CGe3PbSi3 (space group Pmm2)
functional: PBEsol
remark: doubtful
density of states within about 0.2 eV of the Fermi level: 0.025 states/eV per atom

CGe2Pb2Ta (space group P3m1), at p = 1 GPa
functional: PBE
density of states within about 0.2 eV of the Fermi level: 0.457 states/eV per atom

N5Nb3Ti2 (space group P-6m2), (0001) in-plane biaxial strain of +1.6%
functional: r²SCAN
density of states within about 0.2 eV of the Fermi level: 0.499 states/eV per atom
energy relative to the unstrained cell: 11.28 meV/atom
mean in-plane stress, positive in tension: 10.55 GPa

Cu4MgSn (space group F-43m), at p = 16 GPa
functional: PBE
remark: doubtful
density of states within about 0.2 eV of the Fermi level: 0.138 states/eV per atom

LaO2STi (space group P4/mmm), at p = 4 GPa
functional: LDA
density of states within about 0.2 eV of the Fermi level: 0.350 states/eV per atom

In2O (space group Pn-3m)
functional: r²SCAN
density of states within about 0.2 eV of the Fermi level: 0.441 states/eV per atom

Cu4MgPb (space group P-6m2), at p = 10 GPa
functional: WC
density of states within about 0.2 eV of the Fermi level: 0.174 states/eV per atom

CoFeTe2 (space group Imm2)
functional: PBEsol
density of states within about 0.2 eV of the Fermi level: 0.898 states/eV per atom
spin polarisation near the Fermi level: -8.43 %
largest spin moment on one atom: 1.627 μB

CuPt (space group P4/mmm), at p = 4.5 GPa
functional: LDA
remark: doubtful
density of states within about 0.2 eV of the Fermi level: 0.916 states/eV per atom

CoCu2MnO4 (space group I-4m2)
functional: PBEsol
density of states within about 0.2 eV of the Fermi level: 0.427 states/eV per atom
spin polarisation near the Fermi level: 35.75 %
largest spin moment on one atom: 3.573 μB

Hf2SSe2Te (space group P3m1), +2.25% shear, axes [11-20] and [0001]
functional: PBE+D3(BJ)
remark: doubtful
density of states within about 0.2 eV of the Fermi level: 0.196 states/eV per atom

PTe2V2, 2D sheet
functional: LDA
density of states within about 0.2 eV of the Fermi level: 0.658 states/eV per atom

Cu4Ru (space group R-3m), in the unit cell of NiCu4
functional: LDA
density of states within about 0.2 eV of the Fermi level: 0.631 states/eV per atom

CaGa2C2 (space group P2/m)
functional: PBE
density of states within about 0.2 eV of the Fermi level: 0.325 states/eV per atom

β-NNb2, (0001) in-plane biaxial strain of +2.4%
functional: vdW-DF-cx
density of states within about 0.2 eV of the Fermi level: 0.418 states/eV per atom

CrSe2 (space group P-3m1)
functional: PBEsol
density of states within about 0.2 eV of the Fermi level: 0.612 states/eV per atom
mean Fermi velocity: 3.602 10⁵ m/s
spin polarisation near the Fermi level: 67.31 %
largest spin moment on one atom: 2.474 μB

GeNi4Si3 (space group R3), (0001) in-plane biaxial strain of +3%
functional: PBE
remark: doubtful
density of states within about 0.2 eV of the Fermi level: 0.366 states/eV per atom

L12 MnPt3 (space group Pm-3m)
functional: LDA (VWN)
density of states within about 0.2 eV of the Fermi level: 0.871 states/eV per atom
mean Fermi velocity: 3.851 10⁵ m/s
spin polarisation near the Fermi level: 33.97 %
largest spin moment on one atom: 3.605 μB
expt.: ordered moment = 3.64 μB (Cu3Au type, for Mn)

B4Cr (space group Immm)
functional: AM05
density of states within about 0.2 eV of the Fermi level: 0.099 states/eV per atom

PtZr3 (space group P63/mmc)
functional: r²SCAN
density of states within about 0.2 eV of the Fermi level: 1.000 states/eV per atom

B27 SiTi
functional: r²SCAN
density of states within about 0.2 eV of the Fermi level: 0.274 states/eV per atom

hcp Ru (space group P63/mmc), at 8 GPa
functional: PBEsol
density of states within about 0.2 eV of the Fermi level: 0.740 states/eV per atom
mean Fermi velocity: 7.204 10⁵ m/s

Cu2Pt (space group I4/mmm)
functional: r²SCAN
density of states within about 0.2 eV of the Fermi level: 0.338 states/eV per atom
mean Fermi velocity: 8.585 10⁵ m/s

CN3Zr6 (space group R3), uniaxial [0001] strain of +1.5%
functional: LDA
density of states within about 0.2 eV of the Fermi level: 0.596 states/eV per atom
energy relative to the unstrained cell: 3.032 meV/atom
uniaxial stress, positive in tension: 4.610 GPa

CCa2LaP (space group P4mm)
functional: TPSS
density of states within about 0.2 eV of the Fermi level: 0.074 states/eV per atom

WZrC2 (space group R-3m), on the lattice of WTiC2
functional: PBEsol
density of states within about 0.2 eV of the Fermi level: 0.251 states/eV per atom
mean Fermi velocity: 6.857 10⁵ m/s

Ni2SrTiZn (space group Amm2), (001) in-plane biaxial strain of -1%
functional: optB86b-vdW
density of states within about 0.2 eV of the Fermi level: 0.830 states/eV per atom

GaPt3SnZn3 (space group Amm2)
functional: PBEsol
density of states within about 0.2 eV of the Fermi level: 0.310 states/eV per atom

GaInPSb (space group C2/m)
functional: LDA
density of states within about 0.2 eV of the Fermi level: 0.373 states/eV per atom
mean Fermi velocity: 10.65 10⁵ m/s

Al2AsN (space group P4/mmm), uniaxial [100] strain of -3%
functional: PBE+D3(BJ)
density of states within about 0.2 eV of the Fermi level: 0.151 states/eV per atom
mean Fermi velocity: 4.750 10⁵ m/s
energy relative to the unstrained cell: 7.138 meV/atom
uniaxial stress, positive in tension: -6.357 GPa

Ti2SeS (space group Pmc21)
functional: LDA
density of states within about 0.2 eV of the Fermi level: 0.534 states/eV per atom

NbSi4TiW2 (space group Pmm2), uniaxial [010] strain of +2%
functional: PBEsol
density of states within about 0.2 eV of the Fermi level: 0.446 states/eV per atom
energy relative to the unstrained cell: 4.564 meV/atom
uniaxial stress, positive in tension: 5.172 GPa